{"formula": "gas-phase reaction HfF4(PMe3) → HfF4 + PMe3", "xc": "a collision-limit estimate on r2SCAN-D4//PBE0-D3(BJ)", "remark": "not checked against measurements", "upper bound on log10(k∞/s⁻¹) at 200 °C": 7.9, "upper bound on log10(k∞/s⁻¹) at 300 °C": 9.6, "upper bound on log10(k∞/s⁻¹) at 400 °C": 10.8}
{"formula": "gas-phase reaction ZnClBr → ZnCl + Br", "xc": "a collision-limit estimate on PBE0-D3(BJ)", "remark": "not checked against measurements", "upper bound on log10(k∞/s⁻¹) at 200 °C": -24.3, "upper bound on log10(k∞/s⁻¹) at 300 °C": -17.1, "upper bound on log10(k∞/s⁻¹) at 400 °C": -12.1}
{"formula": "the gas-phase reaction InCl2(NCO) → InCl2 + NCO", "xc": "a collision-limit estimate on ωB97M-V//PBE0-D3(BJ)", "remark": "not checked against measurements", "upper bound on log10(k∞/s⁻¹) at 200 °C": -19.4, "upper bound on log10(k∞/s⁻¹) at 300 °C": -12.8, "upper bound on log10(k∞/s⁻¹) at 400 °C": -8.2}
{"formula": "gas-phase reaction Ti(CF3)(OMe)3 → Ti(CF3)(OMe)2 + OMe", "xc": "a collision-limit estimate on r2SCAN-D4//PBE0-D3(BJ)", "remark": "not checked against measurements; a species has a lower, rearranged form", "upper bound on log10(k∞/s⁻¹) at 200 °C": -25.3, "upper bound on log10(k∞/s⁻¹) at 300 °C": -17.4, "upper bound on log10(k∞/s⁻¹) at 400 °C": -11.9}
{"formula": "gas-phase reaction AsH2(NEtMe) → AsH2 + NEtMe", "xc": "a collision-limit estimate on CCSD(T)//PBE0-D3(BJ)", "remark": "not checked against measurements", "upper bound on log10(k∞/s⁻¹) at 200 °C": -5.7, "upper bound on log10(k∞/s⁻¹) at 300 °C": -1.4, "upper bound on log10(k∞/s⁻¹) at 400 °C": 1.6}
{"formula": "gas-phase reaction GaBr3(SMe2) → GaBr3 + Me2S", "xc": "a collision-limit estimate on CCSD(T)//PBE0-D3(BJ)", "remark": "not checked against measurements", "upper bound on log10(k∞/s⁻¹) at 200 °C": 6.3, "upper bound on log10(k∞/s⁻¹) at 300 °C": 8.4, "upper bound on log10(k∞/s⁻¹) at 400 °C": 9.9}
{"formula": "gas-phase reaction TaCl5(PH3) → TaCl5 + PH3", "xc": "a collision-limit estimate on ωB97M(2)//PBE0-D3(BJ)", "remark": "not checked against measurements", "upper bound on log10(k∞/s⁻¹) at 200 °C": 10.4, "upper bound on log10(k∞/s⁻¹) at 300 °C": 11.6, "upper bound on log10(k∞/s⁻¹) at 400 °C": 12.5}
{"formula": "the gas-phase reaction Ag(hfac) → Ag + hfac", "case": "hfac: hexafluoroacetylacetonato", "xc": "a collision-limit estimate on PBE0-D3(BJ)", "remark": "not checked against measurements", "upper bound on log10(k∞/s⁻¹) at 200 °C": -12.5, "upper bound on log10(k∞/s⁻¹) at 300 °C": -7.3, "upper bound on log10(k∞/s⁻¹) at 400 °C": -3.7}
{"formula": "the gas-phase reaction SnHI3 → SnI3 + H", "xc": "a collision-limit estimate on ωB97M-V//PBE0-D3(BJ)", "remark": "not checked against measurements", "upper bound on log10(k∞/s⁻¹) at 200 °C": -12.7, "upper bound on log10(k∞/s⁻¹) at 300 °C": -7.5, "upper bound on log10(k∞/s⁻¹) at 400 °C": -3.9}
{"formula": "gas-phase reaction NbF4(NCO) → NbF4 + NCO", "xc": "a collision-limit estimate on ωB97M(2)//PBE0-D3(BJ)", "remark": "not checked against measurements", "upper bound on log10(k∞/s⁻¹) at 200 °C": -22.9, "upper bound on log10(k∞/s⁻¹) at 300 °C": -15.6, "upper bound on log10(k∞/s⁻¹) at 400 °C": -10.4}
{"formula": "gas-phase reaction YCp2(CF3) → YCp2 + CF3", "xc": "a collision-limit estimate on ωB97M(2)//PBE0-D3(BJ)", "remark": "not checked against measurements", "upper bound on log10(k∞/s⁻¹) at 200 °C": -21.4, "upper bound on log10(k∞/s⁻¹) at 300 °C": -14.4, "upper bound on log10(k∞/s⁻¹) at 400 °C": -9.5}
{"formula": "gas-phase reaction TiCpCl3 → TiCl3 + Cp", "xc": "a collision-limit estimate on PBE0-D3(BJ)", "remark": "not checked against measurements", "upper bound on log10(k∞/s⁻¹) at 200 °C": -12.1, "upper bound on log10(k∞/s⁻¹) at 300 °C": -6.4, "upper bound on log10(k∞/s⁻¹) at 400 °C": -2.4}